Simulation summary

According to DFT (r2SCAN), Ti6NSe2 (C2/m, monoclinic) has a stiffness matrix element C44 of 98.8 GPa, a stiffness matrix element C55 of 89.1 GPa, a stiffness matrix element C66 of 96.5 GPa, a stiffness matrix element C15 of 2.9 GPa, a stiffness matrix element C25 of 9.1 GPa and a stiffness matrix element C35 of -12.3 GPa.